DFT results

formula  symmetry  system  functional  remark  result
rock-salt ZrN  -  neutral H interstitial defect (H_i), in the nitrogen-rich limit, using a cell of 32 atoms  rev-vdW-DF2  doubtful: it includes the strain energy of another functional's geometry  defect formation enthalpy ΔHf 1.41 eV
orthorhombic Sc2WBiO8  Cmmm  -  r2SCAN+rVV10  -  calculated energy gap 0.00 eV